Simulation summary

We ran B2GP-PLYP-D3(BJ)//ωB97X-D3(BJ) on gaseous MoCp(NH2) (name: amido(cyclopentadienyl)molybdenum) and found that its change in electronic energy from triplet to quintet is 0.33 eV.
When an In atom (bonded to 5 O; 2.40 Å from the defect) at interstitial H (charge -1; as a hydroxyl; nearest metals Zn at 2.1 Å, In at 2.4 Å, Zn at 2.5 Å, Zn at 2.6 Å and Zn at 2.9 Å) in a-InGaZnO (In:Ga:Zn = 5:1:6) is calculated with r2SCAN (remark: such values missed their lab check, which had only other elements; a learned potential made the glass; the structure isn't a minimum in HSE06; it may ionize in a larger cell; metals trap two of the electrons, and in HSE06 such forms are almost never as stable as charge +1; includes a lasting rearrangement of the glass), the ¹¹⁵In nuclear quadrupole coupling constant (C_Q) is 245 MHz and the asymmetry parameter of the nuclear quadrupole interaction is 0.52.
We ran r2SCAN+rVV10//rev-vdW-DF2 on RuF adsorbed on Ru(0001) precovered with 5.9 I per nm² (1.02 nm² cell) (remark: the same calculation in rev-vdW-DF2 missed its lab check on clean surfaces) and found that its formation energy referenced to solid Ru and gas-phase HF and H$_2$ is 0.93 eV and its change in adsorption energy relative to the clean surface (positive = weaker binding) is 0.75 eV.
We ran scalar-relativistic r2SCAN on the hydrogen–antimony neutral-atom pair in isolation (lowest state found, V(r)/(Z_1Z_2e²/4πε_0r)) (remark: not checked against measurements) and found that its Coulomb screening factor for atoms 0.05 Å apart is 0.648, its Coulomb screening factor for atoms 0.07 Å apart is 0.566, its Coulomb screening factor for atoms 0.1 Å apart is 0.470, its Coulomb screening factor for atoms 0.125 Å apart is 0.406, its Coulomb screening factor for atoms 0.15 Å apart is 0.355 and its Coulomb screening factor for atoms 0.2 Å apart is 0.283.
We ran LDA on wurtzite-type AlN with scandium substituted on 41.7% of the cation sites ((0001) epitaxial film, -3% biaxial strain, alloy modeled by one Al$_{28}$Sc$_{20}$N$_{48}$ SQS) (remark: the same calculation in r2SCAN+rVV10 missed its lab check) and found that its electromechanical coupling coefficient k_t² is 13.5 %.
When the reaction [CH3O3S]* + Mo(CO)6 → [CH3O3S]Mo(CO)5* + CO at a full inhibitor layer of methanesulfonic acid (bound by MeSO3H + OH* → CH3SO3* + H2O; 3.6 per nm²) on amorphous Al$_2$O$_3$ film surface with an areal OH density of 7.2/nm² (1.11 nm² periodic slab, gas held at 10 Pa) is calculated with transition-state theory on r2SCAN+rVV10 (remark: not checked against measurements; one patch of a glass that a learned potential made; the slab has a lower form; with estimated vibrations), the base-10 logarithm of the per-site net rate in s⁻¹ at 150 °C, assuming no competing reactions is -10.9, the base-10 logarithm of the per-site net rate in s⁻¹ at 250 °C, assuming no competing reactions is -8.6 and the base-10 logarithm of the per-site net rate in s⁻¹ at 350 °C, assuming no competing reactions is -7.1.
We ran B3LYP-D4/C-PCM on the second transition state in the aqueous cleavage of the Zr-O bond of Zr(OH)3-OZr(OH)3 (a cluster model of ZrO2) by HF2⁻ (3 further explicit waters, etchant at 1 mol/L, a path on which the metal first binds the new group; at this point: Zr-F forms) and found that its zirconium–oxygen separation along the bond to the leaving group is 1.981 Å, its modulus of the imaginary frequency ω$_i$ is 114 cm^-1, its forming Zr–F bond distance is 2.981 Å and its angle between the forming bond and the leaving-group bond is 75 degrees.
When a free-standing 0.87 nm diameter [100] nanowire of Ag (Fm-3m) (14 atoms per repeat) is calculated with PBEsol + non-self-consistent spin-orbit coupling on rescaled r2SCAN geometries, the Fermi-level DOS per atom is 0.454 states/(eV atom).